Simulation summary

- Co6 Fe1 (C2/m, #12), (401̄) facet: r²SCAN work function 4.85 eV
- F48 Pd8 Pt7 Ru1 (R3̄, #148): r2SCAN0 formation energy -1.72 eV per atom
- Mg2SnGe(SO4)6 (R3): r2SCANh formation energy -1.72 eV per atom
- Sb1 Sc1 Te3 (R3m, #160): the study of doping limits (r2SCAN+rVV10, against HSE06's band edges) n-type doping limit below the conduction-band bottom 0.72 eV, p-type doping limit above the valence-band top -0.57 eV
- calcium-ferrite-type CaGa₂O₄ (Pnma, #62), (100) facet: r²SCAN surface energy 1.30 J/m²
- As16 Ba12 Na15 Pd1 (Cm, #8): r2SCAN+rVV10 net magnetic moment 0.00 μB per atom
- C1 K2 N2 (C2/m, #12): r²SCAN density 2.20 g/cm³, energy above competing phases -162 meV/atom, cohesive energy 4.38 eV/atom
- Lu2Mo4O15 (P21/c): HSE06 calculated least direct gap 4.84 eV
- gamma-In₂Se₃ (P6₁, #169): r²SCAN density 5.16 g/cm³, energy above competing phases -24 meV/atom, cohesive energy 3.17 eV/atom [measured: In2Se3 (hexagonal): density 5.8 g/cm³ (298 K); In2Se3 (phase not stated): cohesive energy 3.05 eV per atom (heats of formation)]
- Hf1 N1 Zr2 (C222₁, #20): r2SCAN+rVV10 bulk modulus 151 GPa
- KLuGe2O6 (C2/c): HSE06 calculated band gap 5.37 eV
- Cs1 Mo3 S3 (P6₃/m, #176), (101̄0) facet, slab: large: r²SCAN adsorption energy of C by r2SCAN 3.83 eV, adsorption energy of O by r2SCAN 1.99 eV, adsorption energy of C less that of O by r2SCAN 1.841 eV
- Cu1 Ge2 Hf1 (P4/nmm, #129), (113) facet: r²SCAN surface energy 1.55 J/m²
- Sr2MgCu2 (Immm), (001) surface: r2SCAN+rVV10 work function 2.41 eV
- Y5Ru2O12 (C2/m), neutral O vacancy: r²SCAN change of the net moment by a vacancy 0.00 μB
- Pd1 Sm1 Sn1 (Pnma, #62): r²SCAN bulk modulus 95 GPa
- B1 Si1 Ti2 (P6₃/mmc, #194): r²SCAN volume 13.9 Å³ per atom
- Ga1 Hg1 Sb1 Te1 (Pmn2₁, #31): r²SCAN density 6.77 g/cm³, energy above competing phases -2 meV/atom, cohesive energy 2.25 eV/atom
- Ba5ScO6 (C2/m), (130) surface: r²SCAN (remark: perhaps lowered by a distortion) surface energy 0.38 J/m²
- O2 Rb2 (Immm, #71): r²SCAN density 3.81 g/cm³, energy above competing phases -93 meV/atom, cohesive energy 2.92 eV/atom [measured: density 3.8 g/cm³ (orthorhombic, 298 K)]
- Hf1 I2 Se2 (C2/m, #12), (111) facet: r²SCAN surface energy 0.09 J/m²
- Al6 B1 In17 O36 (P1, #1): HSE06 calculated band gap 2.94 eV
- S4 Zr3 (C2/m, #12): r²SCAN bulk modulus 95 GPa
- Co1 Fe1 S8 Ti4 (P1̄, #2): r²SCAN (remark: 43% if the elements aren't told apart) share of the equilibrium shape on its main form of face 34 %